Relaxed structures from a DFT study of W((CH3)3CN)2(N(CH3)2)2 adsorbed on Si-terminated tetragonal WSi2(112)

They can include metastable forms and reference structures, such as a clean host or a free molecule. Learned potentials proposed many of the starting structures, and made any amorphous part.

A slab (C12H30N4Si80W33), relaxed in rev-vdW-DF2 with the first 64 atoms held:
159
Lattice="12.8777 0 0 -0.055 12.8776 0 0 0 27.5" pbc="T T F"
Si 3.079 3.092 6
Si 9.518 3.092 6
Si 6.285 6.311 6
Si 12.723 6.311 6
Si 3.051 9.531 6
Si 9.49 9.531 6
Si 6.257 12.75 6
Si 12.696 12.75 6
Si 5.51 2.3 6.67
Si 11.949 2.3 6.67
Si 2.277 5.519 6.67
Si 8.715 5.519 6.67
Si 5.482 8.739 6.67
Si 11.921 8.739 6.67
Si 2.249 11.958 6.67
Si 8.688 11.958 6.67
W 1.479 1.485 7.322
W 7.918 1.485 7.322
W 4.685 4.705 7.322
W 11.123 4.705 7.322
W 1.451 7.924 7.322
W 7.89 7.924 7.322
W 4.657 11.144 7.322
W 11.096 11.144 7.322
Si 3.887 0.671 7.973
Si 10.326 0.671 7.973
Si 0.654 3.89 7.973
Si 7.093 3.89 7.973
Si 3.86 7.109 7.973
Si 10.299 7.109 7.973
Si 0.626 10.329 7.973
Si 7.065 10.329 7.973
Si 3.085 3.098 8.643
Si 9.524 3.098 8.643
Si 6.29 6.317 8.643
Si 12.729 6.317 8.643
Si 3.057 9.537 8.643
Si 9.496 9.537 8.643
Si 6.263 12.756 8.643
Si 12.702 12.756 8.643
W 5.493 2.283 9.294
W 11.932 2.283 9.294
W 2.26 5.503 9.294
W 8.699 5.503 9.294
W 5.465 8.722 9.294
W 11.904 8.722 9.294
W 2.232 11.941 9.294
W 8.671 11.941 9.294
Si 1.462 1.469 9.946
Si 7.901 1.469 9.946
Si 4.668 4.688 9.946
Si 11.107 4.688 9.946
Si 1.435 7.907 9.946
Si 7.874 7.907 9.946
Si 4.64 11.127 9.946
Si 11.079 11.127 9.946
Si 3.893 0.676 10.616
Si 10.332 0.676 10.616
Si 0.66 3.896 10.616
Si 7.099 3.896 10.616
Si 3.866 7.115 10.616
Si 10.304 7.115 10.616
Si 0.632 10.335 10.616
Si 7.071 10.335 10.616
W 3.083 3.084 11.258
W 9.519 3.076 11.279
W 6.286 6.312 11.267
W 12.718 6.314 11.258
W 3.051 9.528 11.264
W 9.489 9.535 11.263
W 6.256 12.746 11.264
W 12.68 12.751 11.292
Si 5.503 2.296 11.881
Si 11.932 2.304 11.858
Si 2.284 5.522 11.874
Si 8.713 5.515 11.872
Si 5.473 8.736 11.873
Si 11.918 8.737 11.882
Si 2.244 11.954 11.892
Si 8.681 11.962 11.88
Si 1.477 1.468 12.747
Si 1.434 7.889 12.748
Si 7.891 1.447 12.775
Si 4.665 4.672 12.764
Si 11.116 4.662 12.773
Si 7.876 7.89 12.755
Si 4.638 11.111 12.758
Si 11.08 11.112 12.761
W 3.91 0.704 13.185
W 0.696 3.929 13.151
W 7.121 3.919 13.167
W 3.889 7.143 13.187
W 10.336 7.138 13.18
W 0.66 10.358 13.177
W 7.089 10.359 13.164
W 10.34 0.697 13.325
Si 9.519 9.484 13.844
Si 3.088 3.064 13.873
Si 9.505 3.06 13.893
Si 6.291 6.265 13.885
Si 12.729 6.26 13.87
Si 3.059 9.489 13.878
Si 6.257 12.719 13.867
Si 12.707 12.698 13.89
Si 5.684 2.237 14.391
Si 12.235 2.182 14.387
Si 2.41 5.466 14.377
Si 8.909 5.451 14.361
Si 12.138 8.637 14.397
Si 5.681 8.66 14.365
Si 2.465 11.855 14.414
Si 8.848 11.801 14.508
N 12.129 2.196 16.214
H 10.943 3.961 16.216
H 8.127 9.237 16.165
H 6.34 10.954 16.229
H 11.579 10.957 16.178
W 10.234 0.623 16.286
N 8.941 11.952 16.255
H 1.367 2.423 16.389
H 0.783 0.742 16.54
H 7.905 4.026 16.536
H 12.675 4.233 16.551
C 11.824 3.551 16.727
C 0.556 1.786 16.789
H 0.194 11.368 17.047
H 6.695 1.871 17.128
H 9.641 9.446 17.092
C 8.557 9.629 17.097
C 11.971 11.302 17.146
C 6.723 11.334 17.185
N 9.37 1.812 17.252
C 8.242 11.123 17.293
H 6.46 12.396 17.263
C 8.363 4.049 17.535
H 9.331 4.563 17.475
N 11.395 12.584 17.524
H 11.623 3.495 17.809
H 0.536 1.909 17.881
H 8.114 9.055 17.927
H 11.742 10.534 17.911
H 6.213 10.785 17.993
C 7.099 1.995 18.145
C 8.501 2.623 18.089
H 7.705 4.635 18.195
H 7.114 1.021 18.647
H 6.423 2.662 18.702
C 8.709 11.502 18.705
C 11.817 0.095 18.873
H 9.726 11.138 18.894
H 8.691 12.587 18.868
H 0.034 0.039 19.011
H 11.482 1.114 19.092
H 8.043 11.027 19.441
C 9.104 2.674 19.505
H 10.096 3.149 19.492
H 11.307 12.287 19.614
H 9.2 1.666 19.933
H 8.45 3.268 20.16
